[MS-PBEl] BiO8SbV2 (No. 30) (remark: doubtful: it includes the strain energy of another functional's geometry): mixing energy relative to BiVO4 and SbVO4 in the Pbcn structure = -4.784 meV per atom